Simulation summary

DFT (PBEsol) gives the band of the antisymmetric C-H stretch of CH3 bonded to C (4 modes per cell) at the reacting site after the step AlMe2(OiPr) → AlMe(OiPr)* + Me* on clean Mo(110) surface (cell area 1.1 nm²) (remark: the product may have lower forms) an avg. bond length (stretching bonds) of 1.104 Å. harmonic transition-state theory on optB88-vdW//rev-vdW-DF2 predicts that SiH2Cl2(a) → SiHCl2(a) + H(a) on Si-terminated t-WSi2(112) predosed to a coverage of 8.0 Cl atoms/nm² (surface cell area 1.24 nm²) (remark: the same calculation in rev-vdW-DF2 missed its lab check on clean surfaces' barriers; the layer has a lower arrangement that the search missed; the surface itself rearranges; counts from the reactant's rearranged layer; the top may be too high, as its layer is in a higher form than the reactant's; may include a further rebuilding of the surface) has a base-10 logarithm of the reaction probability per incident gas molecule at 300 °C, if not blocked by the layer of -19.7. r2SCAN meta-GGA predicts that interstitial N in 3C-SiC in F-43m (3C polytype, charge 0, C2v symmetry, atom: the defect's N, with 1 C and 2 Si as neighbours) has an ω_E (stiffest axis, all other atoms clamped) of 969 cm⁻¹, a second-highest vibrational wavenumber from the single-atom partial Hessian (all other atoms frozen) of 916 cm⁻¹ and a lowest vibrational wavenumber from the single-atom partial Hessian (all other atoms frozen) of 288 cm⁻¹. G0W0@ωB97X-D3(BJ)//ωB97X-D3(BJ) gives gaseous Si(GeH3)F3 (name: trifluoro(germyl)silane) an IE of occupied level 7, numbered from the top with degenerate levels merged of 18.2 eV and an IE of occupied level 8, numbered from the top with degenerate levels merged of 19.4 eV. HSE06 ΔSCF on r2SCAN+rVV10 geometries gives a surface Si atom (bonded to 3 N, and to C of the adsorbate; 0.3 Å below the adsorbate-free surface's top heavy atom) beside intact adsorbed SiMe4 on bare β-Si3N4(0001) (coverage 0.67 per nm²) (remark: its lab check passed, but had no case like this; the surface is metastable, as it has a lower form; at best metastable, as a reacted form is lower) a Si 2p3/2 BE (vs. E_vac of the adsorbate-free surface, one-point calibration to experiment) of 106.89 eV and a Si 2p3/2 binding energy shift relative to the substrate peak of 0.07 eV. rev-vdW-DF2 predicts that an ordered monolayer of the carboxylic acid C7H6O2 (R-COOH → RCOO* + ½ H2, R = phenyl) on bare Nb(110) surface (grafting density 5.21 molecules/nm², 2 per simulation cell) (remark: a carboxylate has bent over, and binds through its carbon too) has an average number of bonds to the surface of 8.5 per molecule, a mean bond length between adsorbate O and surface Nb of 2.24 Å and a mean bond length between adsorbate C and surface Nb of 2.52 Å. r2SCAN+rVV10 gives polar orthorhombic (Pca21) Hf0.5Zr0.5O2 with N on 3.12% of the anion sites and compensating vacancies on 1.56% of the O sites (clamped to the polar phase's (001) plane at 0% biaxial strain, in its own lowest orientation, one quasi-random Hf16Zr16O61N2 cell) (remark: not checked against measurements) a shortest cell edge in the pseudocubic setting of 5.042 Å, a median of the three pseudocubic lattice parameters of 5.082 Å and a length of the longest pseudocubic cell edge of 5.247 Å. DD-r2SCAN predicts that a N–Zn defect pair (N(O)–Zn(Ga)) in indium gallium zinc oxide in P2/m, No. 10 (cation-ordered structure, O site coordinated by 2 Ga + 2 Zn, average distance 1.99 Å, total magnetic moment 2 μB for q = 0 and 1 μB for q = -1, metastable configuration for q = -1) (remark: one charge is never the lowest (negative U); the pair isn't bound at some charges; from an extrapolated curve; such barriers missed their lab check, and real ones can be far lower) has a height of the crossing point above the initial-state minimum in the configuration coordinate diagram, hole capture at q = -1 of 0.45 eV. HSE06 on r2SCAN+rVV10 geometries predicts that polar orthorhombic (Pca21) Hf0.5Zr0.5O2 with Mg on 6.25% of the cation sites and Nb on 12.5% of the cation sites (stress-free, one quasi-random Hf13Zr13Nb4Mg2O64 cell, lowest unconstrained path found for polarization reversal in 32 formula units) has a computed energy band gap (at the transition state) of 4.56 eV. r2SCAN meta-GGA predicts that rhenium in P63/mmc, No. 194 (under uniaxial tension along [2-1-10], all other stress components relaxed) (remark: this method missed its lab check; in r2SCAN the structure is unstable, or nearly so, even before it's strained; the structure may change to another form before the highest stress; earlier instabilities weren't tested) has a theoretical tensile strength, taken at the first true-stress peak of 21.0 GPa and a ratio of theoretical strength to Young's modulus (σ_th/E) of 0.044. HISS gives Re on Al's site in alpha-Al2O3 in R-3c (net spin 2 μB at charge +2 and 3 μB at charge +1) (remark: such values missed their lab check) an E_em for electron capture at q = +2 (vertical, if radiative) of 5.79 eV, a vertical excitation energy from the defect level to the CBM, initial charge state +1 of 8.26 eV, a vertical optical emission energy, defect to valence band, charge +1 before capture of 1.19 eV and a vertical photoionization energy for hole emission from charge state +2 of 3.65 eV. RPBE predicts that a single Sn adatom at a B step (with a triangular microfacet) of Au(111) (remark: the same calculation in r2SCAN+rVV10 missed its lab check on metal adatoms) has an adsorption energy of the adatom attached to the step from the lower terrace, free-atom reference (negative = bound) of -3.438 eV. transition-state theory on r2SCAN+rVV10 predicts that the reaction Si2Cl6(g) → Si2Cl5* + Cl* (dissociative adsorption) at neighbouring atoms of two dimers in one row (bare Si and bare Si) on otherwise hydrogen-covered silicon (001)-(2×1) surface (2.36 nm² surface cell) (remark: this method missed its lab check on barriers) has a log10 of the number of barrier crossings per second per free site from the gas at 1 Torr, 400 °C of 1.3, a log10 of the number of barrier crossings per second per free site from the gas at 1 Torr, 600 °C of 1.1, a log10 of the number of barrier crossings per second per free site from the gas at 1 Torr, 800 °C of 1.0, a log10 of the number of barrier crossings per second per free site from the gas at 1 Torr, 1000 °C of 0.9, a log10 of the rate coefficient in s⁻¹ for crossing the barrier out of the adsorbed state at 400 °C of 10.0 and a log10 of the rate coefficient in s⁻¹ for crossing the barrier out of the adsorbed state at 600 °C of 10.5. PBEsol on r2SCAN geometries gives interstitial Ni in amorphous Nb2O5 (q = 0, mean over supercells) (remark: not checked against measurements; a learned potential made the glass; charge or spin leaves the guest in some cells; an electronic state is unsure) a migration barrier over 10 Å from the lowest-energy site of 0.78 eV. ωB97X-D3(BJ) predicts that the reactant complex of the gas-phase protolysis Ti(CH3)Cl3 + N2H4 → Ti(NH2NH)Cl3 + CH4 (singlet) has a distance between the H and C atoms that become bonded in the reaction of 2.92 Å and a Mayer bond index of the H-C bond that the reaction creates of 0.00. PBE0-D3(BJ)//ωB97X-D3(BJ) gives the gas-phase ligand exchange MoCp2Cl2 + AlH3 → MoHCpCl2 + AlH2Cp (remark: not checked against measurements; a lower saddle may exist) an enthalpy of the transition state at 298 K relative to the separated reactants for step 1 of 2 on the triplet pathway of -2.2 kJ/mol.